r2SCAN+rVV10 with dielectric-dependent hybrid r2SCAN band edges run on F-43m ZnS(110) on P-4m2 Si3Ge(112) [diamond structure (110)], fit 4 (remark: this method missed its lab check) finished: valence offset (film less substrate) = -2.26 eV, conduction offset (film less substrate) = 0.90 eV